{"formula": "orthorhombic Cr3B4", "sg": "Immm, orthorhombic", "measured": "formation enthalpy = -281.2 kJ/mol, or -0.4163 eV/atom (orthorhombic, 298 K)", "xc": "RPA@r²SCAN", "ΔEf [eV/atom]": -0.43}